Simulation summary

DFT-LDA predicts that substitutional Ir on the Pt site (Ir_Pt) in CoPtCu2 (P4mm, no. 99) (1 in 8) has a density of states within about 0.4 eV of the Fermi level of 0.888 states/eV per atom, a spin polarisation near the Fermi level of -39.98 %, a net spin moment of the cell of 14.46 μB and a largest spin moment on one atom of 1.588 μB.
r²SCAN predicts that substitutional Ru on the Co site (Ru_Co) (site 6 of 8) in Co4Ni2Cu (P3m1, no. 156) (12.5% Ru) has a density of states within about 0.4 eV of the Fermi level of 0.872 states/eV per atom, a spin polarisation near the Fermi level of -55.17 % and a largest spin moment on one atom of 2.006 μB.
r2SCAN+rVV10 gives Ag3AuIn8 (Ibam, no. 72) a density of states within about 0.4 eV of the Fermi level of 0.346 states/eV per atom.
HSEsol predicts that UNi2Sn (Fm-3m) (remark: doubtful: a missing or small moment may come from starting with too little spin, or none) has a density of states within about 0.4 eV of the Fermi level of 0.465 states/eV per atom.
GGA-PBEsol predicts that substitutional Nb on the Ti site (Nb_Ti) in Cr2TiTa2C5 (R3m, no. 160) (1 in 4) (remark: not the ground state; doubtful: the cells may differ in a second way, such as a distortion that only some of them made, so their differences needn't come from the stated change) has a density of states within about 0.4 eV of the Fermi level of 0.491 states/eV per atom, a spin polarisation near the Fermi level of 31.54 % and a largest spin moment on one atom of 1.417 μB.
HSE predicts that a neutral Al-on-Ti antisite (Al_Ti) in TiRuNiAl (F-43m, no. 216) (32-atom cell) has a density of states within about 0.4 eV of the Fermi level of 0.517 states/eV per atom.
r²SCAN predicts that a neutral Ca-on-Ir antisite (Ca_Ir) in CaIrCoSi2 (I-4m2, no. 119) (25-atom cell) has a density of states within about 0.4 eV of the Fermi level of 0.489 states/eV per atom.
optB88-vdW predicts that NiSe (R-3m) has a density of states within about 0.4 eV of the Fermi level of 0.768 states/eV per atom.